MgPb3Se2Te2 (R3m) (-1% biaxial strain in the (10-10) plane) was studied in HSE06, where its lattice constant c equals 42.82 Å, its ρ equals 7.494 g/cm³, its mean nearest-neighbor separation equals 3.009 Å, its minimum first-shell distance around Pb equals 3.027 Å, its longest Pb–neighbour distance in the first coordination sphere equals 3.237 Å and its strain component in the direction normal to (10$\bar{1}$0) equals 0.928 %.

Within r2SCAN, Zr$_6$RuRh (I4/mmm, tetragonal) (-3.6% biaxial strain in the (001) plane, other dimensions held) is found to have an electronic DOS in a window of about ±0.2 eV centered on the Fermi energy of 0.789 states/eV per atom, an E(ε) − E(0) of 51.14 meV/atom and a direction-averaged in-plane stress σ$_{ip}$ (positive for tension) of -12.16 GPa.